[r2SCAN] T2-Ta5SiB2 (#140), partner: Cu(001): work of adhesion to Cu(001) by r2SCAN = 3.56 J/m²
[r2SCAN] Co2Rh2Be3Si (#115), partner: Cu(001): work of adhesion to Cu(001) by r2SCAN = 3.22 J/m²